DFT-PBEsol predicts that KBiSe<sub>2</sub> (space group R3m) (at 6 GPa) has a softest optical mode frequency at q = 0 (negative if unstable) of 87.28 cm⁻¹, an ε<sub>∞</sub> (isotropic average) of 9.493 and a long-wavelength refractive index n<sub>∞</sub> averaged over polarisation directions of 3.081.
DFT-HSE06 gives GaAl<sub>3</sub>SbAs<sub>3</sub> (space group R3m) (-3.6% uniaxial strain along [1-100], other dimensions held) a calculated smallest valence-to-conduction band gap at the same k-point of 1.327 eV, an elastic strain energy of 13.64 meV atom⁻¹ and a tension-positive uniaxial stress of -5.076 GPa.
DFT-r2SCAN gives GaIn<sub>3</sub>As<sub>4</sub> (space group P-3m1) an electronic density of states near the Fermi level (within about 0.2 eV) of 0.357 states/eV per atom.
DFT (LDA) predicts that CaH<sub>2</sub>CdO<sub>2</sub>Cl<sub>2</sub> (space group P3m1) (remark: doubtful) has an orientationally averaged effective hole mass (harmonic average) of 1.644 m_0.
PET-OMat-S (machine-learned potential) gives NaSbTe<sub>2</sub> (space group R3m) a softest optical mode frequency at q = 0 (negative if unstable) of 70.01 cm⁻¹.
r2SCAN+SOC predicts that SrCdIn<sub>2</sub>Ge (space group I4mm) has a cell volume per atom of 26.5 Å^3/atom.
DFT-PBEsol gives Al<sub>2</sub>AsSb (space group P3m1) (remark: without LO-TO splitting) a highest phonon wavenumber at q = 0 (without LO–TO splitting) of 354 cm⁻¹.
DFT-PBEsol gives LaSi<sub>2</sub>TaO<sub>8</sub> (space group I-4m2) a C33 of 452.2 GPa, a C44 of 59.69 GPa, a Poisson's ratio (Hill) of 0.336, a polycrystalline longitudinal elastic wave velocity v<sub>l</sub> of 6.978 km/s, a v<sub>t</sub> (polycrystal) of 3.469 km/s and a Debye characteristic temperature from elastic data of 509.9 K.
vdW-DF-cx predicts that NaIrS<sub>2</sub> (space group P6<sub>3</sub>/mmc) has a calculated VBM–CBM gap of 0.86 eV.
DFT-HSE06 predicts that Cd<sub>2</sub>I<sub>3</sub>Cl<sub>3</sub> (space group C2) (+2% biaxial strain in the (001) plane) has a calculated smallest valence-to-conduction band gap at the same k-point of 3.562 eV.
DFT (LDA) predicts that KMgCuSe<sub>2</sub> (space group P2/c) (at 6 GPa) has a cell volume per atom of 20.4 Å^3/atom.
PET-OMAD-S+D3(BJ) (machine-learned potential) gives 4H-SiC (space group P6<sub>3</sub>mc) (+0.8% uniaxial strain along [11-20]) an elastic strain energy of 0.911 meV atom⁻¹ and a tension-positive uniaxial stress of 3.583 GPa.
DFT-HSE06 gives Hf2Zr3VN6 (space group P-62m) a magnetic moment per atom of 0.08 μB/atom.
DFT-PBEsol gives NaO8 (space group F222) an electronic density of states near the Fermi level (within about 0.2 eV) of 0.360 states/eV per atom.
MACE-MPA-0 (machine-learned potential) predicts that ScInCO (space group P6<sub>3</sub>mc) has a softest optical mode frequency at q = 0 (negative if unstable) of 43.19 cm⁻¹.
DFT-PBEsol gives InAl<sub>5</sub>P<sub>6</sub> (space group P3m1) (remark: doubtful) a phonon thermal conductivity along the c-axis at 300 K of 13.27 W/mK.